Calculations on Sm2SiO4Te (Pbcm) (at 600 K) with r2SCAN meta-GGA yield a single-grain lattice thermal conductivity κl (a axis, 100 nm grain) of 1.3 W/(m·K), a lattice thermal conductivity κL of an individual 100 nm crystallite along the b axis of 1.6 W/(m·K) and a c-axis lattice thermal conductivity of a single 100 nm grain of 1.1 W/(m·K). With r2SCAN meta-GGA, we obtain for Na2Ca3Ta2O9 (R32) (remark: signs depend on the cell's orientation) a second-order nonlinear coefficient d11 of 2.15 pm/V. With r2SCAN+U and HSE06, we obtain for tapiolite-(Mn) (MnTa2O6) a max. polar LO freq. of 876 1/cm. With r2SCAN+U, we obtain for BiCrO3 (C2/c) (at 600 K) a lattice contribution to the thermal conductivity of 2.0 W/(m·K), a lattice thermal conductivity κ_pure of isotopically pure material of 2.0 W/(m·K), a κph with boundary scattering for 100 nm grains of 1.7 W/(m·K), a lattice thermal diffusivity (D_lat) of 0.61 mm²/s, a volumetric heat capacity at constant volume of 3.26 MJ/(m³ K) and a heat-capacity-weighted anharmonic linewidth (% of frequency) of 5.8. Calculations on Ca2IrSi (R3m) with PBEsol + SOC yield a Tc using a Morel–Anderson pseudopotential μ* of 0.10 of 2.4 K and a Tc using a Morel–Anderson pseudopotential μ* of 0.16 of 1.0 K. Calculations on CaTa2O6 (C2/m) with r2SCAN meta-GGA yield an E_hull of 46 meV per atom, a cohesive energy of the solid of 7.14 eV/atom, a crystallographic density Dx of 6.68 g cm⁻³ and a formation energy E_f calculated with spin–orbit coupling (SOC) of -3.241 eV/atom. With r2SCAN+U, we obtain for MoP2O7 (Pa-3) (remark: has imaginary modes; without LO-TO splitting) a maximum zone-center phonon frequency (no LO-TO splitting) of 1288 1/cm. With r2SCAN meta-GGA, we obtain for Ba3Gd4O9 (R3) a pressure derivative of the highest mode frequency of 7.7 cm-1/GPa, a mode Grüneisen parameter of the highest-frequency phonon of 1.25, a minimum phonon Gruneisen parameter with a low-frequency cutoff of 50 cm-1 of 0.3 and a K0 of 105 GPa. With r2SCAN+rVV10, we obtain for KEu2I5 (P21/c) a K phonon band center of 84 1/cm, a Eu phonon band center of 73 1/cm and an I phonon band center of 72 1/cm. With r2SCAN+rVV10, we obtain for Ba3PN (P63/mmc) (remark: has imaginary modes) a most negative vibrational frequency of the lattice of -32 1/cm and an ω_max of 481 1/cm. Calculations on free carriers (electrons) in ordered MgTe0.75S0.25 (Pmm2) with HSE06 + SOC yield a maximum power factor divided by relaxation time at 600 K with a Seebeck coefficient magnitude of at least 100 μV/K of 5.6 ×10¹⁰ W/(m K² s) and a maximum power factor divided by relaxation time at 900 K with a Seebeck coefficient magnitude of at least 100 μV/K of 11 ×10¹⁰ W/(m K² s). With r2SCAN meta-GGA, we obtain for Sr3Al3NbSi2O14 (P321) a piezoelectric stress coefficient e33 maximized over crystal orientation of 0.44 C/m2, a highest longitudinal piezoelectric charge constant d of 4.4 pC/N, a max. piezo charge constant d (shear mode) of 8.8 pC/N, a magnitude of dh of 0.0 pC/N, a maximum g33 over all directions of 45.6 mV m/N and a highest thickness coupling coefficient k_t² of 1.2 %.